Simulation summary

[DFT (PBEsol)] ScAlGe in P4/nmm, Hf substituting for Sc, 1 in 8: ΔE_sub = 0.28 eV
[r2SCAN+SOC] Ir2Al8Ge in C2/m, no. 12: density of states N(E) averaged over approximately E_F ± 0.4 eV = 0.227 states/eV per atom
[DFT (r2SCAN)] Co3Pt in I4/mmm, no. 139, neutral Co vacancy (VCo) (site 3 of 3), 32-atom cell, Co-rich: defect formation enthalpy ΔH_f = 1.42 eV
[DFT (PBEsol)] Fe5CoNi4(110) surface in P4/mmm, no. 123, 5.2 Å film: magnetization M = 1.81 Bohr magnetons per atom
[DFT (r2SCAN)] BaPtZn in P63/mmc, (11-20) surface, 6.6 Å film: average distance from each atom to its closest neighbor = 2.754 angstrom, extent of the slab's atomic coordinates along the surface normal = 4.477 angstrom, shortest interatomic distance = 2.429 angstrom
[r2SCAN+rVV10] tetragonal Fe2B in I4/mcm, Au substituting for Fe, 1 in 16 (remark: doubtful: it includes the strain energy of another functional's geometry): ΔE_sub = 2.04 eV
[hybrid DFT (HSE06)] orthorhombic SrZrO3 in Pnma, no. 62, substitutional Ta impurity at the Zr site (TaZr), 1 in 8 (remark: doubtful): net spin magnetisation per cell = 0.000 μ_B, largest single-site spin moment (m_max) = 0.000 μ_B
[MACE-MPA-0 (machine-learned potential)] Rh2Pt in I4/mmm: lowest optical phonon frequency at Γ (imaginary shown as negative) = 117.8 cm⁻¹
[rev-vdW-DF2] VCu2 in P6/mmm, (10-10) surface, 7.2 Å film: density of states N(E) averaged over approximately E_F ± 0.2 eV = 0.984 states/eV per atom
[SG4] Ti5Cu3Al2 in P3m1, no. 156, neutral Cu vacancy (VCu) (site 3 of 3), 40-atom cell, from the pure elements (remark: doubtful: it includes the strain energy of another functional's geometry): defect formation enthalpy ΔH_f = 1.44 eV
[HISS] Ga2SiS(110) surface in I-42d, no. 122, 7.8 Å film (remark: doubtful: it includes the strain energy of another functional's geometry): surface energy = 0.79 J/m^2
[N12] Al4Hf2NbC6 in R-3m, no. 166, substitutional Pb impurity at the Al site (PbAl) (4-fold site), 1 in 16: density of states N(E) averaged over approximately E_F ± 0.4 eV = 0.153 states/eV per atom
[MACE-MPA-0 (machine-learned potential)] Cs2InCrBr6 in Fm-3m, no. 225, neutral Br vacancy (VBr), 30-atom cell, from the pure elements (remark: not the ground state): defect formation enthalpy ΔH_f = 1.51 eV
[rev-vdW-DF2] Hf2Mo3Si4(010) surface in P21/c, no. 14, 13.4 Å film (remark: doubtful: it includes the strain energy of another functional's geometry): surface energy = 2.54 J/m^2
[DFT (PBEsol)] Cd2STe in Pm, no. 6, substitutional Ag impurity at the Cd site (AgCd) (site 4 of 6), 1 in 12 (remark: doubtful: the moment doesn't fit the electron count, so bands are partly filled on this k-mesh): net spin magnetisation per cell = 0.541 μ_B, largest single-site spin moment (m_max) = 0.062 μ_B
[hybrid DFT (HSE06)] MgNi4As2(001) surface in P42/mnm, no. 136, 7.3 Å film (remark: doubtful: it includes the strain energy of another functional's geometry): surface energy = 1.49 J/m^2